{"formula": "LuVO3 perovskite", "case": "at 10 GPa", "xc": "HSE06", "magnetization M [μB/atom]": 0.4}